1. HfNZr (Cmmm), +1% [010] uniaxial strain: optB86b-vdW average DOS within approximately ±0.2 eV of the Fermi level 0.471 states/eV per atom
2. CHg2Na2Te (P-6m2): DFT (LDA) average DOS within approximately ±0.2 eV of the Fermi level 0.434 states/eV per atom
3. CuAu-I-type MnPd: DFT-r2SCAN (remark: not the ground state; doubtful) average DOS within approximately ±0.2 eV of the Fermi level 0.274 states/eV per atom
4. B2 NiAl (Pm-3m): TPSS average DOS within approximately ±0.2 eV of the Fermi level 0.412 states/eV per atom, average Fermi velocity 7.061 10⁵ m/s, direction-averaged Drude plasma frequency 7.242 eV, ρ × λ (directional average) 7.283 10⁻¹⁶ Ω m²
5. As2GePb (R3m), in the PbSiAs2 lattice: DFT-PBE average DOS within approximately ±0.2 eV of the Fermi level 0.445 states/eV per atom, average Fermi velocity 6.985 10⁵ m/s
6. CoFe2Ni (P4/mmm): DFT-PBE average DOS within approximately ±0.2 eV of the Fermi level 0.992 states/eV per atom, spin polarization near the Fermi level -66.75 %, largest single-site spin moment (m_max) 2.606 Bohr magnetons
7. CuGaO2 (P3m1), on the lattice of CuAlO2: PW91 (remark: doubtful) average DOS within approximately ±0.2 eV of the Fermi level 0.296 states/eV per atom
8. Al5CuNi (Cm): DFT-PBEsol average DOS within approximately ±0.2 eV of the Fermi level 0.352 states/eV per atom